HSE predicts that the (100) surface of Ba2Cu2O3 (C2/m) (12.9 Å film) has a surface energy per unit area of 0.5 J/m^2.
N12 gives a LiFeN(100) slab (Pmn2_1, #31) (5.7 Å film) (remark: doubtful: it includes the strain energy of another functional's geometry) a surface energy per unit area of 1.8 J/m^2.